First-principles data

Within DFT-PBEsol, Ta diffusion along the Σ13 (31-40)[0001] symmetric tilt grain boundary in hcp Ru (remark: the same calculation in r2SCAN missed its lab check) is found to have an activation energy including any defect formation (along [0001]) of 3.50 eV and an activation energy including any defect formation (along [5-720]) of 3.82 eV. The etch step SOCl2(g) → Cl (on 2 Zn) + SOCl (on 1 O and 1 Zn), with the surface's Zn-O formed, and Zn-O parted (SOCl2 breaking its S-Cl bond) on pristine (10-10) facet of hexagonal wurtzite ZnO (in-plane cell area of 1.34 nm²) was studied in r2SCAN+rVV10, where its theoretical gap of the thin slab with its surface states (before the step) equals 1.23 eV. an adsorbed layer of CH3O on Al-terminated Ni2Al3(10-11) (A = 1.21 nm²) was studied in optB88-vdW//rev-vdW-DF2 (remark: not checked against measurements; the surface itself rearranges; may be far too high, as forms that rebuild the surface were set aside), where its mean formation energy per adsorbate (11.6 per nm², against CH4(g), H2O(g) and H2(g)) equals -0.20 eV. Within rev-vdW-DF2, SiF-covered Si/Ti-terminated Ti5Si3(0001) (A = 1.44 nm²) (remark: not checked against measurements; the program warned about an electronic state) is found to have a mean formation energy per adsorbate (0.7 per nm², against HF(g), SiH4(g) and H2(g)) of -1.83 eV, a mean formation energy per adsorbate (4.2 per nm², against HF(g), SiH4(g) and H2(g)) of -1.99 eV, a mean formation energy per adsorbate (5.6 per nm², against HF(g), SiH4(g) and H2(g)) of -1.89 eV, a mean formation energy per adsorbate (6.3 per nm², against HF(g), SiH4(g) and H2(g)) of -1.85 eV and a mean formation energy per adsorbate (8.3 per nm², against HF(g), SiH4(g) and H2(g)) of -1.63 eV. An ordered monolayer of the amine C10H6F17N (R-NH2 → RNH2*, R = 1H,1H,2H,2H-perfluorodecyl) on adsorbate-free Ag(111) surface (molecules packed at 2.32 per nm², 1 to a cell) was studied in BEEF-vdW on rev-vdW-DF2 geometries (remark: this kind of calculation missed its lab check; such changes were mostly too negative), where its change in work function on coating equals -0.84 eV. a bilayer of GaSe-type GaInSe2 (Se-Ga-In-Se from the bottom) on GaSe-type GaInSe2 (Se-In-Ga-Se from the bottom) sliding from AbbA BaaB to AbbA CbbC stacking (sites lettered from the bottom, anions in capitals) was studied in DFT (LDA) (remark: not checked against measurements), where its lattice constant (fixed at the lone layer's) equals 3.823 Å, its sliding barrier (out of AbbA CbbC stacking) equals 23.96 meV per unit cell, its sliding barrier per area (out of AbbA CbbC stacking) equals 1.893 meV/Å², its sliding barrier (out of AbbA BaaB stacking) equals 14.98 meV per unit cell and its peak interlayer shear stress (out of AbbA CbbC stacking) equals 451 MPa. Mg(C5H5)2/Ti(0001) (clean surface) (adsorbed without dissociation, 0.84/nm²) was studied in r2SCAN+rVV10 (remark: this method missed its lab check; the slab's magnetism is unchecked; the slab's magnetism is probably much exaggerated; at best metastable, as a reacted form is lower in r2SCAN+rVV10), where its adsorption energy (negative if bound) equals -3.12 eV. Ta in place of one Mo atom in the top plane of the Mo(111) surface was studied in rev-vdW-DF2 (remark: this method missed its lab check on pure metals), where its substitution energy (Ta taken from solid Ta, Mo returned to solid Mo) equals -0.17 eV and its segregation energy (from the like site 5.2 Å deep, negative if this site is favored) equals 0.20 eV. A W atom (bonded to 5 Cl, and to 3 Cu of the surface) of intact adsorbed WCl5 on bare Cu(111) slab (surface concentration Γ = 1.14 nm⁻²) was studied in RPBE ΔSCF on r2SCAN+rVV10 geometries (remark: not checked against measurements; may be in another magnetic state; less sure for a transition metal in a compound), where its core-level W 4f7/2 binding-energy shift (relative to W bonded to 6 F in gaseous WF6, after adding the adsorbate-free surface's work function) equals -8.95 eV. gaseous Sb(CF3) (name: (trifluoromethyl)antimony) was studied in binary-encounter-Bethe (BEB) theory on G0W0 levels//ωB97X-D3(BJ) (remark: not checked against measurements), where its total electron-impact ionization cross section at 70 eV equals 9.14 Å², its total electron-impact ionization cross section at 100 eV equals 9.19 Å², its total electron-impact ionization cross section at 200 eV equals 7.75 Å², its total electron-impact ionization cross section at 500 eV equals 4.84 Å² and its total electron-impact ionization cross section at 1000 eV equals 3.02 Å². Zn migration by the vacancy mechanism in ZrB2 (P6/mmm) (on Zr's site, paired with a vacancy of Zr) was studied in DFT (r2SCAN), where its Bader charge of Zn (at the transition state) equals 0.48 e, its magnetic moment of Zn (at the transition state) equals 0 μB, its relaxation volume (at the transition state) equals -0.2 Å³, its shortest Zn-B distance (at the transition state) equals 2.26 Å and its shortest Zn-Zr distance (at the transition state) equals 2.70 Å. One triplet O2 molecule in a-Sc2O3 was studied in PBE0-D3(BJ) on r2SCAN+rVV10 geometries (remark: not checked against measurements; a learned potential made the glass; the search can miss sites where the gas takes an electron or reacts; for the intact gas, which may also react with the glass; may be too low, as a cell with no path isn't counted; in some cells what the saddle joins is unconfirmed, or the gas is partly an ion, which semilocal DFT favours, or some of the gas's spin passes to the glass, or a lower path may be missing, or the top is approximate, as no saddle converged, or one of the path's saddles is unconfirmed, so the barrier may be too low), where its barrier to permeation (highest point of the easiest path through the glass, relative to the free gas, median over 4 cells) equals 4.47 eV and its barrier to diffusion (highest point of the easiest path through the glass, relative to the lowest site, median over 4 cells) equals 2.73 eV. Within ωB97M-V//ωB97X-D3(BJ), the gas-phase protolysis TaH3Cp2 + CH3CH2OH → TaH3(CH3CH2O)Cp + CpH is found to have a Eckart tunneling factor at the highest transition state (100 °C) of 2.3, a Eckart tunneling factor at the highest transition state (200 °C) of 1.6, a Eckart tunneling factor at the highest transition state (300 °C) of 1.4 and a Eckart tunneling factor at the highest transition state (400 °C) of 1.3. one iridium atom incorporated on the tantalum sublattice of TaSi2 at 3.3 Å below the silicon-terminated (10-12) face was studied in rev-vdW-DF2 (remark: this method missed its lab check on pure metals), where its substitution energy (Ir taken from solid Ir, Ta returned to solid Ta) equals 0.74 eV and its segregation energy (from the like site 4.2 Å deep, negative if this site is favored) equals -0.37 eV. Within HSE06 ΔSCF on r2SCAN+rVV10 geometries, a Cl atom (bonded to Nb; Cl-Nb 2.44 Å) of intact adsorbed NbCl5 on bare alpha-Al2O3 (0001) (surface concentration Γ = 0.73 nm⁻²) (remark: its lab check passed, but had no case like this; at best metastable, as a reacted form is lower; less sure, as electrons probably drifted into a level that the hole pulls down) is found to have a core-level Cl 2p3/2 binding energy (from the vacuum level of the adsorbate-free surface, calibrated to one measured line) of 202.90 eV. Within hybrid DFT (HSE06), a K_i center in quartz (SiO2) (P3221) (charge 0, spin 1/2, about C1 symmetry, nucleus: O with 2 Si at 1.59 to 1.72 Å and 1 K at 2.46 Å, 1.72 Å from the atom with the most spin) (remark: this charge is never the stable one) is found to have an isotropic ¹⁷O hyperfine coupling a of -25.1 MHz, an axial ¹⁷O hyperfine coupling b (A∥ = a + 2b) of -2.58 MHz, a quadrupole coupling eQVzz/h of ¹⁷O of -5.88 MHz, a field-gradient asymmetry η of 0.44, a net spin on the atom (in its Voronoi cell) of 0.021 electrons and a net s spin on the atom (in its PAW sphere) of 0.003 electrons.